H3PO4-mediated Si–N bond scission by water at the Si(NH2)2-NH unit of the Si(NH2)2NH(SiH2NH) ring (silicon nitride cluster model, aqueous phase), 3 further explicit waters, etchant at 1 mol/L, an alternative to the lowest path found, associative path by LC-ωPBE-D3(BJ)/SMD//B3LYP-D4 (remark: this method missed its lab check; ωB97M-V's Si-N barriers are far below those from measured etch rates) => overall free-energy barrier ΔG‡ (25 °C, largest climb from the reactants or any earlier minimum) 10.3 kJ/mol
adsorbate-free Ru (0001) facet, surface Ru atom (bonded to 9 Ru, and to Cl of the adsorbate; level with the adsorbate-free surface's top heavy atom; one of 2 alike) beside intact adsorbed Si2Cl6, coverage 0.99 per nm² by r²SCAN on r²SCAN+rVV10 geometries (remark: at best metastable, as a reacted form is lower) => ground-state QTAIM charge of Ru 0.01 e, net Bader charge of the core-ionized ruthenium atom, core-hole charge included -0.26 e
Ge–H bond cleavage in the germanium cluster model Ge(GeH3)(OH)2-H by OH⁻ in aqueous solution, 3 further explicit waters, etchant at 1 mol/L, associative path by r²SCAN-D4/SMD//B3LYP-D4 (remark: this method missed its lab check) => Gibbs free energy of the product complex relative to the separated reactants at 25 °C -17.7 kJ/mol
bare TiN(100), reaction RuO4 → RuO3* + O* at a full inhibitor layer of CF3COOH (bound by CF3COOH → C2O2F3* + ½ H2; 5.6 per nm²), 1.78 nm² cell, gas at 10 Pa by transition-state theory on optB88-vdW//r²SCAN+rVV10 (remark: not checked against measurements; from a constrained structure, not a true saddle; its electronic state is in doubt; other bonds change too; the inhibitors move aside, over an unknown barrier; the top may be a constrained point on the way into the layer; with estimated vibrations) => k_B T² d ln k/dT for the reaction from the adsorbed state at 250 °C 2.15 eV, log10 of the first-order rate constant for reaction of the adsorbed species, in s⁻¹, at 250 °C -9.0, log₁₀ of the forward reaction rate per surface site (s⁻¹) at 250 °C, back reaction ignored -18.3
peroxide-type STH defect (q = +2) in a-InGaZnO4 (low density, 5.24 g cm⁻³), on atoms within a few Å of an O site at the top of the valence band, originally bonded to Zn at 1.83 Å, Zn at 1.90 Å, In at 2.11 Å by DFT-HSE06 (remark: a learned potential made the glass; not checked against measurements, and a related check on crystals missed; one site in one model) => transition level (2+/0) below E_c 2.12 eV, transition level (2+/0) above E_v 0.43 eV
hydroxylated m-HfO2(-111) (2.3 terminal OH nm⁻², 2.3 bridging OH nm⁻²), reaction O-H* + (O)2Hf(NMe2)2* → (O)3Hf(NMe2)* + HNMe2 (later ligand exchange; following O-H* + Hf(NMe2)4 → O-Hf(NMe2)3* + HNMe2 and then O-H* + O-Hf(NMe2)3* → (O)2Hf(NMe2)2* + HNMe2; the grafted Hf is bonded to four O of the surface), 1.31 nm² cell by r²SCAN+rVV10 (remark: may be largely strain) => d_Hf-O (new bond, final state) 1.99 Å
bare Ir(111), C atom (bonded to O and 2 C) of intact adsorbed acetone, coverage 0.98 per nm² by r²SCAN on r²SCAN+rVV10 geometries => ground-state QTAIM charge of C 0.88 e, net Bader charge of the core-ionized carbon atom, core-hole charge included -0.22 e, adsorbate's uptake of Bader electrons in response to core ionisation (overstates the charge transfer) 1.00
N on O's site in amorphous In-Zn oxide (In:Zn = 1:2), at an O site originally bonded to Zn at 1.95 Å, Zn at 2.03 Å, In at 2.12 Å, In at 2.51 Å by DFT-r2SCAN (remark: a learned potential made the glass; not checked against measurements, and a related check on crystals missed; one site in one model; includes a lasting rearrangement of the glass) => transition level (+/-) above E_v 0.87 eV
the gas-phase reaction BH2(NMe2) → BH3 + MeN=CH2 by ωB97M-V//PBE0-D3(BJ) (remark: not checked against measurements) => ΔH_298K for the reaction 260.4 kJ/mol, free energy change ΔG for the reaction at 298 K, 1 bar 213 kJ/mol, free energy change ΔG for the reaction at 500 K, 1 bar 181 kJ/mol, free energy change ΔG for the reaction at 700 K, 1 bar 149 kJ/mol
α-cristobalite SiO2(101) with 4.9 Si-CH3 per nm² and adsorbed O3, coverage 0.61 per nm², reacted: CH3O3 (with CH3 from the surface, on Si) by RPBE-D3//r²SCAN+rVV10 (remark: not checked against measurements; other products may be lower) => reactive adsorption energy from the gas (negative if exothermic) -2.22 eV
bixbyite diindium trioxide, calcium incorporated on the indium sublattice (Ca(In)), charge 0, spin 1/2, on the In site with 6 O at a mean 2.18 Å, about C1 symmetry, nucleus: O with 2 In at 2.16 to 2.23 Å and 1 Ca at 2.42 Å, with the most spin by r²SCAN on HSE06 geometries (remark: a lower, rearranged state exists; in a test radical the isotropic part was over 25% off the all-electron value) => a_iso(¹⁷O) -75.6 MHz, oxygen-17 anisotropic hyperfine constant b, defined by A∥ = a + 2b -97.6 MHz
amorphous Si3N4 with 4.3×10¹⁴ cm⁻² NH2 and 4.3×10¹⁴ cm⁻² NH, reaction [C4H10O3Si]H* + HfCl4 → [C4H10O3Si]HfCl3* + HCl at a full inhibitor layer of butyltrihydroxysilane (bound by Si(nBu)(OH)3 + NH2* → SiC4H11O3* + NH3; 3.4 per nm²), 1.16 nm² cell by r²SCAN+rVV10 (remark: not checked against measurements; its edge-sharing tetrahedra may be unusually reactive; one patch of a glass that a learned potential made; the slab has a lower form) => reaction energy between isolated reactants and isolated products -0.61 eV
HF-mediated Si–N bond cleavage in the Si(OH)3-N(SiH3)2 cluster model of SiN_x in water, 3 further explicit waters, etchant at 1 mol/L, associative path by LC-ωPBE-D3(BJ)/SMD//B3LYP-D4 (remark: this method missed its lab check) => Gibbs free energy of the product complex relative to the separated reactants at 25 °C -19.7 kJ/mol
CuBe intermetallic [Pm-3m], slip along [001] on the (100) plane by LDA on r²SCAN geometries (remark: not checked against measurements) => unstable stacking-fault energy, relaxed only along the normal 1812 mJ/m²
Ta3AlC2 (tantalum aluminum carbide) [P6_3/mmc] by r²SCAN + Boltzmann transport (remark: this method missed its lab check) => a-axis phonon-limited resistivity at 295 K 23.9 μΩ cm, phonon-limited electrical resistivity along c at 295 K 34.6 μΩ cm, average electrical resistivity over crystal directions at 295 K, phonon scattering only 26.7 μΩ cm
borophosphosilicate glass with a 3:2:14 molar ratio of boron to phosphorus to silicon (model composition Si28B6P4O75), one Xe atom, at one cell's bottleneck, in a ring of 7 Si, 1 B, 3 P and 11 O atoms, centred 2.22 Å from the nearest atom of the undisturbed glass, closest contact Xe to O 2.84 Å by r²SCAN on r²SCAN+rVV10 geometries (remark: not checked against measurements; the glass is a bond-switching model) => bottleneck energy of the easiest permeation path through the glass, relative to the permeant in vacuum 1.96 eV, migration barrier from the lowest-energy site to the highest saddle point on the most favorable path through the glass 1.72 eV
gas-phase dissociative ionization e⁻ + InHEt2 → InEt2⁺ + H + 2 e⁻ by PBE0-D3(BJ)//ωB97X-D3(BJ) (remark: not checked against measurements) => thermodynamic threshold (T = 0 K) 8.49 eV
scandium trialuminide [Pm-3m], isolated [100] nanowire with a diameter of 2.16 nm, made, 88 atoms per repeat, as Al66Sc22 by RPBE on rescaled r²SCAN geometries (remark: not checked against measurements) => E − E_bulk per atom at 0 K 0.274 eV atom⁻¹, excess energy normalized by the nominal surface area at 0 K 1.36 J/m²
Al(CH3)3(a) + RhCl(CO)2(a) → Al(CH3)3Cl(a) + Rh(CO)2(a) on a Rh(111) surface by harmonic transition-state theory on RPBE//rev-vdW-DF2 (remark: a pose with a barely broken bond is lower; only an estimate, as no saddle converged) => log10 of the reverse rate constant in s⁻¹ at 300 °C, per site at unit coverages 9.2
SiO2/Si3N4, Si atom (bonded to 3 O at 1.65 to 1.67 Å and 1 Si at 2.63 Å; 1.4 Å from the defect's centre; 1.8 Å into the amorphous SiO2 from the interface) at an O vacancy (charge 0; 2.7 Å into the amorphous SiO2 from the interface) in a stack by r²SCAN ΔSCF on HSE06 geometries (remark: atoms' shifts narrowly missed their lab check; one small model of the interface; the frozen core made Si's shifts 12% too large in test molecules; includes this model's interface dipole) => core-level shift (CLS) of Si 2p from its mean binding energy inside the pristine (defect-free) amorphous Si3N4 1.14 eV
heavily doped Ge (Fd-3m) with C substituting for 0.463% of the host atoms (2.0×10²⁰ cm⁻³), periodic array of neutral dopants, at the undoped r2SCAN lattice, no spin-orbit coupling, conduction band edge taken at L by LAK on r²SCAN geometries (remark: not checked against measurements) => VBM energy of the doped crystal relative to the pristine VBM, after alignment at the host cores -0.006 eV, VBM spectral weight 99 %, fraction of the valence band edge state on carbon 0.4 %, doping-induced conduction band edge shift (aligned at the host cores) -0.036 eV, remaining spectral weight at the bottom of the conduction band 96 %, C contribution to the conduction band minimum 0.9 %
gaseous ZnFI, name: fluoroiodozinc by ωB97M-V//ωB97X-D3(BJ) (remark: not checked against measurements; probably a little low, as the bonds to iodine come out too short) => vertical electron affinity (VEA) 0.29 eV, anion vertical detachment energy 2.25 eV
hydroxylated ZrO2(-111) in the monoclinic phase, with 4.5 bridging OH/nm², bis(ethylcyclopentadienyl)ruthenium adsorbed on a full inhibitor layer of ethanol (bound by EtOH + OH* → C2H5O* + H2O; 4.5 per nm²), 1.33 nm² cell by r²SCAN+rVV10 (remark: not checked against measurements) => adsorption energy for molecular (undissociated) adsorption, negative if favourable -0.74 eV
In3AlAs4 (indium aluminum arsenide) [P-43m], lanthanum incorporated on the indium sublattice (La(In)), an ordered alloy by DFT-HSE06 => nearest-neighbour La–As distance, charge state 0 2.85 Å, distance of the La atom from the lattice site, charge 0 0.08 Å